Computed values

Compound & Symmetry & Case & Functional & Remark & Result \\
\hline
ScAl & Pm$\bar{3}$m & bound He–vacancy pair, with the vacancy on the Al site,, He next to 8 Sc and 6 Al & PBEsol on rescaled r²SCAN geometries & not checked against measurements & binding energy of interstitial He to the vacancy (positive if they attract, without zero-point energy) 1.29 eV; binding energy of interstitial He to the vacancy (positive if they attract, with zero-point energy from r2SCAN) 1.34 eV \\
monoclinic arsenic triselenide & P2$_1$/c & Au dopant on an As site, on the 4e site with 3 Se neighbours at a mean 2.43 Å & G0W0 from r²SCAN + r²SCAN+rVV10 relaxation energies & spin-orbit coupling matters here, and is left out; less sure for a partly filled d or f shell; a charge may not be stable; a lower state may be missing; not converged with the cell's size; not checked against measurements & transition level above valence band (+2/+1) 0.38 eV \\
a-InGaO (In:Ga = 1:5) & - & Ga atom (bonded to 5 O; 3.71 Å from the defect) at an O vacancy holding one H (charge -1; as H on metal; the missing O was bonded to 3 Ga; nearest metals Ga at 2.0 Å, Ga at 2.2 Å, Ga at 2.2 Å, Ga at 3.4 Å and In at 3.5 Å) & HSE06 on r²SCAN geometries & such values missed their lab check; a learned potential made the glass; it may ionize in a larger cell; metals trap two of the electrons, and in HSE06 such forms are almost never as stable as charge +1 & quadrupole coupling C_Q of ⁷¹Ga 11.7 MHz \\
beta-gallium oxide & - & Mg dopant on a Ga site complexed with a S dopant on an O site, charge +3, on the O site with 3 Ga at 1.84 to 1.94 Å and the Ga site with 6 O at 1.94 to 2.07 Å & r²SCAN & such values missed their lab check & initial-state O 1s binding-energy shift from the perfect crystal (one atom 1.8 Å from the defect's centre) 3.02 eV; initial-state O 1s binding-energy shift from the perfect crystal (one atom 2.3 Å from the defect's centre) 0.75 eV; initial-state O 1s binding-energy shift from the perfect crystal (one atom 2.4 Å from the defect's centre) 0.39 eV; initial-state O 1s binding-energy shift from the perfect crystal (one atom 2.5 Å from the defect's centre, the lower in value of 2 sorts there) 0.86 eV; initial-state O 1s binding-energy shift from the perfect crystal (one atom 2.5 Å from the defect's centre, the higher in value of 2 sorts there) 3.37 eV; initial-state O 1s binding-energy shift from the perfect crystal (one atom 3.1 Å from the defect's centre, the lower in value of 2 sorts there) 0.89 eV \\
nickel & Fm$\bar{3}$m & in tension along [100], other stresses relaxed & GGA-PBEsol & - & strain energy (at 1% tensile strain) 0.6 meV/atom; strain energy (at 2.5% tensile strain) 3.9 meV/atom; strain energy (at 5% tensile strain) 15.9 meV/atom; strain energy (at 7.5% tensile strain) 35.4 meV/atom; strain energy (at 10% tensile strain) 61.9 meV/atom; strain energy (at 12.5% tensile strain) 94.9 meV/atom \\
hydroxylated α-Al$_2$O$_3$(0001) slab bearing 15.3 bridging OH per square nanometer of surface & - & band of the O-H stretch of hydrogen-bonded OH bonded to two Al (the higher in wavenumber of 2 such; one mode per cell) at the reacting site before the step O-SiMe3* + ZnEt2 → O-ZnEt* + SiMe3Et (earlier: SiMe3(NMe2) binds at O-H and loses NMe2 as HNMe2), 1.4 nm² cell & GGA-PBEsol & not checked against measurements & infrared intensity (per cell, field normal to the surface) 130 km/mol \\
SiH$_3$SiHSiH$_3$–H bond-breaking step Si$_3$H$_8$* → SiH$_3$SiHSiH$_3$* + H* on Si-terminated NiSi$_2$(111) with 5.2 CH$_2$CHCH$_2$ nm⁻² preadsorbed & - & 1.15 nm² cell & rev-vdW-DF2 & not checked against measurements; the surface itself rearranges; the layer has a lower arrangement that the search missed; the search may have missed a lower arrangement of the layer & reaction energy (each species adsorbed separately) 0.35 eV \\
lead zirconate & Pbam & Na interstitial defect & r²SCAN & - & distance from the Na atom to its nearest neighbour, O (charge +1) 2.16 Å \\
otherwise H-covered Si(001)-2×1 with rebonded SB steps & - & reaction C2H4(g) → C2H4* (addition to dangling bonds; one C atom bonds to each site) at the two atoms of the upper terrace's last dimer (bare Si and bare Si), 4.73 nm² cell & r²SCAN+rVV10 & - & C-Si distance at the transition state (a bond that the reaction forms, shorter of two) 2.14 Å; C-Si distance at the transition state (a bond that the reaction forms, longer of two) 3.08 Å; lower bound on the transition state's imaginary frequency 82 cm-1 \\
polar Pca2₁ phase of ZrO$_2$ with 6.25 cat.% Al and 6.25 cat.% Ta & - & clamped to the polar phase's (001) plane at -2% biaxial strain, in its own lowest orientation, one quasi-random Zr28Al2Ta2O64 cell & r²SCAN+rVV10 & not checked against measurements & energy relative to the polar Pca21 film -12.9 meV per formula unit \\
a-GaZnO (Ga:Zn = 2:1) & - & O atom (neighbours Ga at 1.87 Å (which has 4 O), Ga at 1.90 Å (4 O), Ga at 1.91 Å (4 O); 2.51 Å from the defect) at an O vacancy (charge 0; the missing O was bonded to 2 Ga and 1 Zn; nearest metals Ga at 1.6 Å, Zn at 1.8 Å, Ga at 2.3 Å, Ga at 2.5 Å and Zn at 3.4 Å) & LAK with a full core hole on r²SCAN geometries & such values missed their lab check; a learned potential made the glass & shift of the onset of the O K-edge absorption (relative to the same atom without the defect) 0.30 eV; shift of the centroid of the O K-edge absorption (relative to the same atom without the defect) -0.31 eV \\
Si-C bond breaking by OH⁻ in the water-solvated Si(OH)$_3$-CH$_3$ cluster model of a low-permittivity organosilicate & - & 2 further explicit waters, etchant at 1 mol/L, associative path & PBE0-D3(BJ)/SMD//B3LYP-D4 & this method missed its lab check & Gibbs energy of the reactant complex relative to the separated reactants (25 °C) -9.5 kJ/mol; Gibbs energy of the first transition state relative to the separated reactants (Si-O forms, 25 °C) 43.0 kJ/mol; Gibbs energy of the intermediate relative to the separated reactants (adduct, 25 °C) 32.4 kJ/mol; Gibbs energy of the second transition state relative to the separated reactants (Si-C breaks and H transfer, 25 °C) 117.3 kJ/mol; Gibbs energy of the product complex relative to the separated reactants (25 °C) -92.8 kJ/mol \\
purple plague & Fm$\bar{3}$m & Ca diffusion via vacancies, on Al's site, paired with a vacancy of Al, rich limits set by the pure elements or spontaneous vacancies, ignoring other compounds & RPBE on r²SCAN geometries & the same calculation in r2SCAN missed its lab check; may not be converged with the cell's size; diffusion in real samples may be far faster & activation energy of diffusion with equilibrium vacancies (Au-rich) 1.29 eV; activation energy of diffusion with equilibrium vacancies (Al-rich) 1.92 eV \\
gaseous AlMe2(AsH3) & - & name: (arsine)dimethylaluminium & PBE0-D3(BJ)//ωB97X-D3(BJ) & not checked against measurements; another form is lower in this method & adiabatic electron affinity (the anion is in loosely held pieces) 0.60 eV; anion vertical detachment energy (the anion is in loosely held pieces) 1.18 eV \\
gas-phase protolysis Pt(CH3)2(NH2)Cp + NH3 → Pt(CH3)(NH2)2Cp + CH4 & - & - & ωB97X-D3(BJ) & - & Pt-C distance (reacting bond in the first reactant) 2.05 Å; Pt-C Mayer bond order (reacting bond in the first reactant) 0.93; Hirshfeld charge on the Pt in the first reactant 0.52 e; H-N distance (reacting bond in the second reactant) 1.01 Å; H-N Mayer bond order (reacting bond in the second reactant) 1.00 \\
wurtzite aluminum nitride & P6$_3$mc & S dopant on a N site complexed with a Zr dopant on an Al site, charge +1, spin 1/2, about Cs symmetry, nucleus: N with 4 Al at 1.96 to 1.98 Å and 1 Zr at 2.42 Å, 2.42 Å from the atom with the most spin & DD-PBE0 on HSE06 geometries & - & isotropic ¹⁴N hyperfine coupling a -1.08 MHz; axial ¹⁴N hyperfine coupling b (A∥ = a + 2b) 1.17 MHz; quadrupole coupling eQVzz/h of ¹⁴N -0.39 MHz; net spin on the atom (in its Voronoi cell) 0.032 electrons \\